{"formula": "amorphous InGaZnO₄ with a low mass density of 4.75 g cm⁻³", "case": "O atom (bonded to 3 In and 1 Zn at 1.97 to 2.37 Å), no defects, quench #6", "xc": "HSE06 on r²SCAN geometries", "remark": "such values missed their lab check; a learned potential made the glass", "electric quadrupole coupling constant C_Q of the O-17 nucleus [MHz]": 3.01}
{"formula": "clean Mo(110) surface", "case": "benzaldehyde adsorbed, simulation cell cross-section 1.12 nm²", "xc": "r²SCAN+rVV10", "nearest-neighbour distance from the molecule's O to surface Mo [Å]": 1.98, "nearest-neighbour distance from the molecule's C to surface Mo [Å]": 2.17, "maximum relative elongation of the molecule's O–C bonds on adsorption [%]": 12, "net Bader charge of the adsorbed molecule [e]": -1.69}